Calculated properties

Co2ZrGe2 [#139]; PET-OMat-S (machine-learned potential); volume: 14.7 Å³/atom
boron phosphide [#187], under uniaxial strain of -2% in the [1-100] direction; DFT-LDA; lowest optical phonon at the zone centre (negative if imaginary): 40.13 cm⁻¹